interstitial O at the coincidence interface of tetragonal MoSi2(110) with Ru(0001), 7:19 surface-cell matching with a 4.2° twist, ruthenium strained in plane by 1.6% and 1.3%, one interstitial solute per 1.24 nm² at its most stable site / r2SCAN (remark: not checked against measurements; an idealized interface, with no sites tried inside the Ru) / segregation energy from an interstitial site in bulk MoSi2 (negative if bound): -1.62 eV
gas-phase reaction WO2F2 + H2 → WO2HF + HF / PBE0-D3(BJ) (remark: not checked against measurements) / activation enthalpy at 298 K (one step, from separated reactants): 129.8 kJ/mol / activation entropy at 298 K and 1 bar (one step, from separated reactants): -114 J/(mol K)
single gas-phase pair of neutral Zn and Os atoms, lab energies for Zn on stationary Os, classical scattering off the repulsive wall of the lowest electronic state found / scalar-relativistic r2SCAN (remark: not checked against measurements) / nuclear stopping cross section (at 134 eV): 225 eV Å² / nuclear stopping cross section (at 403 eV): 434 eV Å² / nuclear stopping cross section (at 1344 eV): 833 eV Å² / nuclear stopping cross section (at 4031 eV): 1420 eV Å²
otherwise H-terminated Si(110), reaction Ge2H6(g) → Ge2H5* + H* (dissociative adsorption) at two bonded surface atoms (bare Si and bare Si), surface supercell of 1.25 nm² / transition-state theory on HSE06-D3(BJ)//r2SCAN+rVV10 with a CCSD(T) cluster correction (remark: r2SCAN+rVV10 missed its lab check on barriers) / log10 of the rate of crossing the barrier in s⁻¹ (from the gas at 1 Torr, per free site, 400 °C): 1.2 / log10 of the rate of crossing the barrier in s⁻¹ (from the gas at 1 Torr, per free site, 600 °C): 1.3 / log10 of the rate of crossing the barrier in s⁻¹ (from the gas at 1 Torr, per free site, 800 °C): 1.5 / log10 of the rate of crossing the barrier in s⁻¹ (from the gas at 1 Torr, per free site, 1000 °C): 1.6 / log10 of the rate constant of crossing the barrier in s⁻¹ (from the adsorbed state, 400 °C): 8.9 / log10 of the rate constant of crossing the barrier in s⁻¹ (from the adsorbed state, 600 °C): 9.8